Simulation summary

Formula; Case; Method; Remark; Quadrupole coupling C_Q of ¹¹⁵In [MHz]
amorphous InGaZnO4 (cooled at 270 K/ps); "In atom (bonded to 5 O; 3.55 Å from the defect) at an O vacancy (charge 0; the missing O was bonded to 2 In and 1 Ga; nearest metals Ga at 1.6 Å, In at 1.7 Å, In at 2.5 Å, In at 3.5 Å and In at 3.5 Å)"; LAK on r2SCAN geometries; "such values missed their lab check, which had only other elements; a learned potential made the glass"; 170